Computed values

With PBEsol+SOC, we obtain for the (0 0 1) surface of AgCeSi2 (#63) (film 6.2 angstroms in thickness) a work function of 3.88 eV.
Calculations on the (1 1 0) surface of As2SbSe6 (#15) (film 15.8 angstroms in thickness) with DFT (PBEsol) yield a work function of 4.87 eV.
With DFT (PBEsol), we obtain for the (1 0 0) surface of C2N2Nb3Ti (#139) (film 10.9 angstroms in thickness) a work function of 3.55 eV.
With PBEsol+SOC, we obtain for the (100) surface of Co2PdSi2 (P4/mbm) (6.6 Å film) a work function of 4.90 eV.
With HSE06 hybrid DFT, we obtain for the (1 0 0) surface of In2SSe (#10) (film 18.5 angstroms in thickness) (remark: doubtful) a work function of 5.42 eV.
With DFT (PBEsol), we obtain for a (001) film of Ag2In (~12 Å slab cut parallel to the {0001} planes of the hexagonal parent structure) a work function of 4.37 eV.
With HSE06 hybrid DFT, we obtain for the (1 1 0) surface of Al4Fe5W (#123) (film 8.1 angstroms in thickness) a work function of 4.59 eV.
With r2SCAN+D4, we obtain for the (10-10) surface of As2In6N3P (#157) (film 17.3 angstroms in thickness) (remark: doubtful) a work function of 4.63 eV.
With DFT-LDA, we obtain for the (100) surface of LaAg2Si2 (I4/mmm) (8.5 Å film) a work function of 4.11 eV.
With HSE06 hybrid DFT, we obtain for the (10-10) surface of InLa6Sn2 (#189) (film 22.6 angstroms in thickness) a work function of 2.70 eV.
With r2SCAN meta-GGA, we obtain for a (110) film of Co2ScTi (roughly 8 Å in thickness, outermost Sc sites occupied by Mg) a work function of 4.25 eV.
Calculations on the (11-20) surface of Mn2SiY (#160) (film 9.6 angstroms in thickness) with DFT (PBEsol) (remark: doubtful) yield a work function of 4.03 eV.